Computed values

According to RPBE ΔSCF on r2SCAN+rVV10 geometries, a surface Ru atom (bonded to 9 Ru, and to Cl of the adsorbate; level with the adsorbate-free surface's top heavy atom; one of 3 alike) beside reacted HfCp2Cl2 (split into C10H10ClHf (on Ru) and Cl (on Ru)) on bare Ru(0001) (coverage 0.99 per nm²) (remark: its lab check passed, but had no case like this; other products may be lower) has a Ru 3d5/2 core-level binding energy relative to EF (calibrated against one experimental peak) of 279.74 eV and a binding energy offset of the ruthenium 3d5/2 photoemission peak from the substrate's own peak of -0.25 eV.